At the r²SCAN+rVV10 level, triclinic C18H16O6 [P-1, no. 2] shows a mean Bader charge (C) of 0.33 e, a mean Bader charge (H) of 0.07 e and a mean Bader charge (O) of -1.17 e. At the r2SCAN level, HoCuSi [P63/mmc] shows a mean Bader charge (Ho) of 1.64 e, a mean Bader charge (Cu) of -0.61 e and a mean Bader charge (Si) of -1.03 e. According to r2SCAN, tetragonal Hf2NbMn [P4/mmm, no. 123] has an electrons per atom (filled shells, Hf 5d) of 3.1, a band centre from the Fermi level (filled shells, Hf 5d) of -1.67 eV, an electrons per atom (filled shells, Nb 4d) of 4.5, a band centre from the Fermi level (filled shells, Nb 4d) of -1.35 eV, an electrons per atom (filled shells, Mn 3d) of 5.5 and a band centre from the Fermi level (filled shells, Mn 3d) of -2.92 eV. At the r2SCAN level, Bi2(SO4)3 [P21/c] shows an electron density of states mass of 2.2 m_e, an effective density of conduction states at 300 K of 8.1e+19 per cm³, a distance to the next conduction band of 0.01 eV, a hole mass of 5.0 m_e, a hole density of states mass of 4.6 m_e and an effective density of valence states at 300 K of 2.4e+20 per cm³. At the r²SCAN+U level, cubic Ba2FeInO6 [Fm-3m, no. 225] shows a wavelength (dip in reflectance) of 600 nm and a reflectance (dip in reflectance) of 8 %. At the r2SCAN level, monoclinic Sr8Au2Zn [C2/m, no. 12] shows a volume of 39.0 Å³ per atom. According to r2SCAN, tetragonal NiSn4 [P4/mmm, no. 123] has an absorption of a small sphere in water (400 to 700 nm) of 11 μm²/μm³ and an absorption of a small sphere in water (700 to 1350 nm) of 3.1 μm²/μm³. According to r2SCAN, tetragonal La3Y2Mg [P4/mmm, no. 123] has a formation energy of -0.01 eV per atom. According to r2SCAN, monoclinic BaPd3Sb2 [C2/m, no. 12] has a resistivity times mean free path along worst axis of 51.6 ×10⁻¹⁶ Ω m². According to HSE06, monoclinic Ba2CrO4 [P21/c, no. 14] has a sizes of the largest moments within atomic spheres (Cr) of 1.50 μB. According to r2SCAN, orthorhombic Mg5Pt6In [Immm, no. 71] has a unscreened plasma energy of free electrons of 6.60 eV, a least unscreened plasma energy over polarisations of 5.52 eV, a lowest plasmon of 16.01 eV, a plasmonic quality −ε1/ε2 at 633 nm of 0.42, a sunlight absorbed by an opaque piece of 32 % and a daylight through a 10 nm film of 28 %. According to r²SCAN+rVV10, monoclinic CsBiN [C2/m, no. 12] has an electrons per atom (filled shells, Cs 5p) of 6.0, a band centre from the Fermi level (filled shells, Cs 5p) of -10.19 eV, an electrons per atom (filled shells, Bi 6s) of 1.9, a band centre from the Fermi level (filled shells, Bi 6s) of -10.73 eV, an electrons per atom (filled shells, Bi 6p) of 3.6 and a band centre from the Fermi level (filled shells, Bi 6p) of -2.10 eV. At the HSE06 level, rhombohedral Ag6SiF12 [R-3, no. 148] shows a calculated band gap of 0.00 eV. According to r²SCAN+rVV10, tetragonal La4HfAs5 [I4, no. 79] has a states at the Fermi level per eV per atom of its element (La 5d) of 0.33, a states at the Fermi level per eV per atom of its element (La 4f) of 0.047, a states at the Fermi level per eV per atom of its element (Hf 5d) of 0.34, a states at the Fermi level per eV per atom of its element (As 4s) of 0.002 and a states at the Fermi level per eV per atom of its element (As 4p) of 0.072. At the r2SCAN level, SmMn4Al8 [I4/mmm] shows an electrons per atom (filled shells, Sm 5d) of 2.5, a band centre from the Fermi level (filled shells, Sm 5d) of -2.50 eV, an electrons per atom (filled shells, Mn 3d) of 5.8, a band centre from the Fermi level (filled shells, Mn 3d) of -2.42 eV, an electrons per atom (filled shells, Al 3p) of 2.3 and a band centre from the Fermi level (filled shells, Al 3p) of -3.59 eV. At the r2SCAN level, BaSrGa4 [P6/mmm] shows a colour CIELAB (L*) of 64, a colour CIELAB (a*) of 24, a colour CIELAB (b*) of -8 and a colour CIELAB (C*) of 25.